DFT results

According to LDA, Co3NiSi4 in R3 (under uniaxial strain of +1.2% in the [0001] direction) has a computed band gap of 0.00 eV.
At the GFN1-xTB (tight binding) level, BC8 germanium (8 GPa) shows a computed band gap of 0.00 eV.
According to PBE+D3(BJ), CdZn2As2 in P-42m has a computed band gap of 0.00 eV.
According to GGA-PBE, thortveitite-type magnesium pyroarsenate (-1.5% (010) biaxial strain) has a computed band gap of 3.28 eV.